First-principles data

According to PBE, VReS4 (P-3m1) has a magnetic moment of 0.09 Bohr magnetons per atom.
According to HSE06@PBE, Sb3As5O12 (P1) has a calculated minimum vertical band gap of 4.484 eV.